bare W(110) vs. amorphous Si3N4, NH2 and NH densities 4.3 and 4.3 nm⁻², initial uptake of bis(cyclopentadienyl)dimethylhafnium after the inhibitor butanal (100 Pa; a full layer wherever it stays), precursor pressure of 10 Pa | transition-state theory on rev-vdW-DF2//r²SCAN+rVV10 (no better than guessing on published processes) (remark: this method missed its lab check on sticking probabilities; first steps on ideal surfaces, not a film's selectivity; one patch of a glass that a learned potential made; the slab has a lower form; this approach missed its lab check on selectivity; uptake on W(110) is rough) | lg of the substrate-to-substrate uptake rate ratio, W(110) divided by Si3N4, T = 150 °C 3.7 | lg of the substrate-to-substrate uptake rate ratio, W(110) divided by Si3N4, T = 250 °C 3.2 | lg of the substrate-to-substrate uptake rate ratio, W(110) divided by Si3N4, T = 350 °C 2.0